When the reaction C11H19O2* + H2 → Hthd + H* at a full inhibitor layer of 2,2,6,6-tetramethyl-3,5-heptanedione (enol) (bound by Hthd + OH* → C11H19O2* + H2O; 1.4 per nm²) on amorphous SiO$_{2}$ with 4.1×10¹⁴ OH/cm² (1.45 nm² supercell, gas pressure 10 Pa) is calculated with transition-state theory on ωB97M-V//r²SCAN+rVV10 (remark: r2SCAN+rVV10 missed its lab check on layers' densities and losses; one patch of a glass that a learned potential made; the loss may only thin the layer; the reference surface relaxed to a lower form; the slab has a lower form), the base-10 logarithm of the per-site net rate in s⁻¹ at 150 °C, assuming no competing reactions is -22.9, the base-10 logarithm of the per-site net rate in s⁻¹ at 250 °C, assuming no competing reactions is -18.0, the base-10 logarithm of the per-site net rate in s⁻¹ at 350 °C, assuming no competing reactions is -14.8 and the base-10 logarithm of the per-site net rate in s⁻¹ at 450 °C, assuming no competing reactions is -12.4.

We ran transition-state theory on rev-vdW-DF2//r²SCAN+rVV10 on the reaction O-H* + Ta(NMe2)5 → O-Ta(NMe2)4* + HNMe2 (Ta(NMe2)5 = pentakis(dimethylamido)tantalum) on amorphous HfO$_{2}$ with 6.7×10¹⁴ OH/cm² (1.19 nm² supercell, gas pressure 10 Pa) (remark: this method missed its lab check on sticking probabilities; a lower, reacted state exists; an upper limit; no saddle was found; one patch of a glass that a learned potential made) and found that its base-10 logarithm of the per-site net rate in s⁻¹ at 150 °C, assuming no competing reactions is 4.1, its base-10 logarithm of the per-site net rate in s⁻¹ at 250 °C, assuming no competing reactions is 4.1, its base-10 logarithm of the per-site net rate in s⁻¹ at 350 °C, assuming no competing reactions is 3.9 and its base-10 logarithm of the per-site net rate in s⁻¹ at 450 °C, assuming no competing reactions is 3.2.

When the reaction Ru(tmm)(CO)3 → Ru(tmm)(CO)2* + CO (Ru(tmm)(CO)3 = tricarbonyl(trimethylenemethane)ruthenium) at a full inhibitor layer of bis(dimethylamino)dimethylsilane (bound by SiMe2(NMe2)2 + H* → SiC4H12N* + C2H7N; 2.3 per nm²), less one molecule per cell, on hydroxylated monoclinic ZrO2(-111), with 4.5 bridging OH per nm² (1.33 nm² cell, gas at 10 Pa) is calculated with transition-state theory on optB88-vdW//r²SCAN+rVV10 (remark: not checked against measurements; an unconfirmed saddle; with estimated vibrations), the base-10 logarithm of the per-site net rate in s⁻¹ at 150 °C, assuming no competing reactions is -5.3, the base-10 logarithm of the per-site net rate in s⁻¹ at 250 °C, assuming no competing reactions is -4.2 and the base-10 logarithm of the per-site net rate in s⁻¹ at 350 °C, assuming no competing reactions is -3.5.

We ran transition-state theory on HSE06-D3(BJ)//r²SCAN+rVV10 on the reaction RuO4 → RuO4* (in which the surface's Si-N bond parts) at a full inhibitor layer of methanesulfonic acid (bound by MeSO3H + NH2* → CH3SO3* + NH3; 3.4 per nm²) on amorphous Si3N4 with 4.3 NH2 and 4.3 NH per nm² (1.16 nm² cell, gas at 10 Pa) (remark: not checked against measurements; a structure isn't fully relaxed; from a constrained structure, not a true saddle; its edge-sharing tetrahedra may be unusually reactive; its electronic state is in doubt; one patch of a glass that a learned potential made; other bonds change too; the final products' energy is unknown; the slab has a lower form; with estimated vibrations) and found that its base-10 logarithm of the per-site net rate in s⁻¹ at 150 °C, assuming no competing reactions is -45.9, its base-10 logarithm of the per-site net rate in s⁻¹ at 250 °C, assuming no competing reactions is -37.0 and its base-10 logarithm of the per-site net rate in s⁻¹ at 350 °C, assuming no competing reactions is -30.9.

We ran transition-state theory on r²SCAN+rVV10 on the reaction [C5H7O2]* + Hf(NEtMe)4 → NEtMe* + [C5H7O2]Hf(NEtMe)3* (Hf(NEtMe)4 = tetrakis(ethylmethylamido)hafnium) at a full inhibitor layer of acetylacetone (enol) (bound by Hacac → C5H7O2* + ½ H2; 2.7 per nm²) on clean tungsten (110) surface (1.48 nm² supercell, gas pressure 10 Pa) (remark: not checked against measurements; from a constrained structure, not a true saddle; the final products' energy is unknown; with estimated vibrations) and found that its base-10 logarithm of the per-site net rate in s⁻¹ at 150 °C, assuming no competing reactions is -54.4, its base-10 logarithm of the per-site net rate in s⁻¹ at 250 °C, assuming no competing reactions is -45.4 and its base-10 logarithm of the per-site net rate in s⁻¹ at 350 °C, assuming no competing reactions is -39.3.

We ran transition-state theory on optB88-vdW//r²SCAN+rVV10 on the reaction [C5HF6O2]* + Hf(NMe2)4 → NMe2* + [C5HF6O2]Hf(NMe2)3* (Hf(NMe2)4 = tetrakis(dimethylamido)hafnium) at a full inhibitor layer of hexafluoroacetylacetone (enol) (bound by Hhfac → C5HO2F6* + ½ H2; 2.7 per nm²), less one molecule per cell, on clean copper (111) surface (1.48 nm² supercell, gas pressure 10 Pa) (remark: not checked against measurements; the product can fall back, so it assumes a further step that takes 1 s; with estimated vibrations) and found that its base-10 logarithm of the per-site net rate in s⁻¹ at 150 °C, assuming no competing reactions is -3.5, its base-10 logarithm of the per-site net rate in s⁻¹ at 250 °C, assuming no competing reactions is -6.4 and its base-10 logarithm of the per-site net rate in s⁻¹ at 350 °C, assuming no competing reactions is -8.3.

We ran transition-state theory on r²SCAN+rVV10 on the reaction Mo(MeCp)(CO)2(NO) → Mo(MeCp)(CO)(NO)* + CO (Mo(MeCp)(CO)2(NO) = dicarbonyl(methylcyclopentadienyl)(nitrosyl)molybdenum) at a full inhibitor layer of acetic acid (bound by AcOH + OH* → C2H3O2* + H2O; 5.4 per nm²), less one molecule per cell, on amorphous Al2O3 with 7.2 OH per nm² (1.11 nm² cell, gas at 10 Pa) (remark: not checked against measurements; one patch of a glass that a learned potential made; the reference layer relaxed to a lower form; the slab has a lower form; with estimated vibrations) and found that its base-10 logarithm of the per-site net rate in s⁻¹ at 150 °C, assuming no competing reactions is -28.0, its base-10 logarithm of the per-site net rate in s⁻¹ at 250 °C, assuming no competing reactions is -23.2 and its base-10 logarithm of the per-site net rate in s⁻¹ at 350 °C, assuming no competing reactions is -19.9.

When the reaction Ru(chd)(CO)3 → Ru(chd)(CO)2* + CO (Ru(chd)(CO)3 = tricarbonyl(1,3-cyclohexadiene)ruthenium) on Mo native oxide, modeled as a-MoO$_{3}$ with 4.1 OH/nm² (1.46 nm² supercell, gas pressure 10 Pa) is calculated with transition-state theory on r²SCAN+rVV10 (remark: this method missed its lab check on sticking probabilities; an electron probably moves on adsorption; from a constrained structure, not a true saddle; one patch of a glass that a learned potential made; with estimated vibrations), the base-10 logarithm of the per-site net rate in s⁻¹ at 150 °C, assuming no competing reactions is -2.9, the base-10 logarithm of the per-site net rate in s⁻¹ at 250 °C, assuming no competing reactions is -2.7, the base-10 logarithm of the per-site net rate in s⁻¹ at 350 °C, assuming no competing reactions is -2.5 and the base-10 logarithm of the per-site net rate in s⁻¹ at 450 °C, assuming no competing reactions is -2.4.

We ran transition-state theory on r²SCAN+rVV10 on the reaction [C6H6N]* + Ru(tmm)(CO)3 → [C6H6N]Ru(tmm)(CO)2* + CO (Ru(tmm)(CO)3 = tricarbonyl(trimethylenemethane)ruthenium) at a full inhibitor layer of aniline (bound by aniline + OH* → C6H6N* + H2O; 2.7 per nm²) on amorphous TiO2 with 4.1 OH per nm² (1.46 nm² cell, gas at 10 Pa) (remark: not checked against measurements; an unconfirmed saddle; one patch of a glass that a learned potential made; the separated products may be too high; with estimated vibrations) and found that its base-10 logarithm of the per-site net rate in s⁻¹ at 150 °C, assuming no competing reactions is -14.3, its base-10 logarithm of the per-site net rate in s⁻¹ at 250 °C, assuming no competing reactions is -11.8 and its base-10 logarithm of the per-site net rate in s⁻¹ at 350 °C, assuming no competing reactions is -10.1.

We ran transition-state theory on rev-vdW-DF2//r²SCAN+rVV10 on the reaction C2H5O* + H2O → EtOH + OH* at a full inhibitor layer of ethanol (bound by EtOH → C2H5O* + ½ H2; 6.7 per nm²) on TiN (100), bare (1.78 nm² supercell, gas pressure 10 Pa) (remark: r2SCAN+rVV10 missed its lab check on layers' densities and losses; the reference surface relaxed to a lower form) and found that its base-10 logarithm of the per-site net rate in s⁻¹ at 150 °C, assuming no competing reactions is 0.6, its base-10 logarithm of the per-site net rate in s⁻¹ at 250 °C, assuming no competing reactions is 1.6, its base-10 logarithm of the per-site net rate in s⁻¹ at 350 °C, assuming no competing reactions is 2.3 and its base-10 logarithm of the per-site net rate in s⁻¹ at 450 °C, assuming no competing reactions is 2.7.

We ran transition-state theory on rev-vdW-DF2//r²SCAN+rVV10 on the reaction thiophene → C4H3S* + H* (by C-H scission) on clean ruthenium (0001) surface (1.01 nm² supercell, gas pressure 10 Pa) (remark: this method missed its lab check on sticking probabilities; assumes that the H is carried off; with estimated vibrations) and found that its base-10 logarithm of the per-site net rate in s⁻¹ at 150 °C, assuming no competing reactions is 4.3, its base-10 logarithm of the per-site net rate in s⁻¹ at 250 °C, assuming no competing reactions is 4.4, its base-10 logarithm of the per-site net rate in s⁻¹ at 350 °C, assuming no competing reactions is 4.4 and its base-10 logarithm of the per-site net rate in s⁻¹ at 450 °C, assuming no competing reactions is 4.3.

We ran transition-state theory on optB88-vdW//r²SCAN+rVV10 on the reaction Mo(PhEt)2 → Mo(PhEt)* + PhEt* (Mo(PhEt)2 = bis(ethylbenzene)molybdenum) on bare Mo(110) (1.12 nm² cell, gas at 10 Pa) (remark: r2SCAN+rVV10 missed its lab check on sticking probabilities; a higher saddle may lie on the way; a structure isn't fully relaxed; crowded by its periodic images; the adsorbed molecule has a nearly broken bond; the saddle may be that of another motion; with estimated vibrations) and found that its base-10 logarithm of the per-site net rate in s⁻¹ at 150 °C, assuming no competing reactions is 4.2, its base-10 logarithm of the per-site net rate in s⁻¹ at 250 °C, assuming no competing reactions is 4.1, its base-10 logarithm of the per-site net rate in s⁻¹ at 350 °C, assuming no competing reactions is 4.1 and its base-10 logarithm of the per-site net rate in s⁻¹ at 450 °C, assuming no competing reactions is 4.0.

We ran transition-state theory on HSE06-D3(BJ)//r²SCAN+rVV10 on the reaction O-H* + Ru(tmm)(CO)3 → O-Ru(CO)3(tmm·H)* (Ru(tmm)(CO)3 = tricarbonyl(trimethylenemethane)ruthenium) at a full inhibitor layer of acetylacetone (enol) (bound by Hacac + OH* → C5H7O2* + H2O; 2.8 per nm²), less one molecule per cell, on Cu$_{2}$O(100) surface bearing 5.6 bridging OH groups per nm², representing the native oxide of copper (1.43 nm² supercell, gas pressure 10 Pa) (remark: not checked against measurements; the product can fall back, so it assumes a further step that takes 1 s; with estimated vibrations) and found that its base-10 logarithm of the per-site net rate in s⁻¹ at 150 °C, assuming no competing reactions is -17.3, its base-10 logarithm of the per-site net rate in s⁻¹ at 250 °C, assuming no competing reactions is -16.7 and its base-10 logarithm of the per-site net rate in s⁻¹ at 350 °C, assuming no competing reactions is -16.2.

We ran transition-state theory on optB88-vdW//r²SCAN+rVV10 on the reaction BuPO3H2 → O2P(OH)Bu* + H* (by O-H scission, opening one of the surface's Si-Si bonds; BuPO3H2 = butylphosphonic acid) on Si(100)-(2×1) with two H per dimer, one on each dimer atom (1.18 nm² supercell, gas pressure 10 Pa) (remark: r2SCAN+rVV10 missed its lab check on sticking probabilities; a lower path may exist; the product can fall back, so it assumes a further step that takes 1 s; with estimated vibrations) and found that its base-10 logarithm of the per-site net rate in s⁻¹ at 150 °C, assuming no competing reactions is -6.3, its base-10 logarithm of the per-site net rate in s⁻¹ at 250 °C, assuming no competing reactions is -5.6, its base-10 logarithm of the per-site net rate in s⁻¹ at 350 °C, assuming no competing reactions is -5.3 and its base-10 logarithm of the per-site net rate in s⁻¹ at 450 °C, assuming no competing reactions is -6.3.

We ran transition-state theory on HSE06-D3(BJ)//r²SCAN+rVV10 on the reaction O-[C4H12NSi]* + MoCl5 → O-MoCl4* + [C4H12NSi]Cl at a full inhibitor layer of bis(dimethylamino)dimethylsilane (bound by SiMe2(NMe2)2 + H* → SiC4H12N* + C2H7N; 3.1 per nm²), less one molecule per cell, on amorphous Ta$_{2}$O$_{5}$ with 4.7×10¹⁴ OH/cm² (1.27 nm² supercell, gas pressure 10 Pa) (remark: not checked against measurements; an unconfirmed saddle; one patch of a glass that a learned potential made; other bonds change too; the adsorbed precursor is ionized, so this holds only at about one per cell; the slab has a lower form; with estimated vibrations) and found that its base-10 logarithm of the per-site net rate in s⁻¹ at 250 °C, assuming no competing reactions is -6.7, its base-10 logarithm of the per-site net rate in s⁻¹ at 400 °C, assuming no competing reactions is -5.5 and its base-10 logarithm of the per-site net rate in s⁻¹ at 550 °C, assuming no competing reactions is -4.7.

When the reaction Ru(EtCp)2 → Ru(EtCp)* + EtCp* (Ru(EtCp)2 = bis(ethylcyclopentadienyl)ruthenium) at a full inhibitor layer of butanal (bound by butanal → C4H7O* + ½ H2; 6.1 per nm²) on clean cobalt (0001) surface (1.47 nm² supercell, gas pressure 10 Pa) is calculated with transition-state theory on optB88-vdW//r²SCAN+rVV10 (remark: not checked against measurements; a structure isn't fully relaxed; a surface atom is drawn up, over an unknown barrier; from a constrained structure, not a true saddle; the final products' energy is unknown; the top may be a constrained point on the way into the layer; with estimated vibrations), the base-10 logarithm of the per-site net rate in s⁻¹ at 150 °C, assuming no competing reactions is -49.2, the base-10 logarithm of the per-site net rate in s⁻¹ at 250 °C, assuming no competing reactions is -40.1 and the base-10 logarithm of the per-site net rate in s⁻¹ at 350 °C, assuming no competing reactions is -33.8.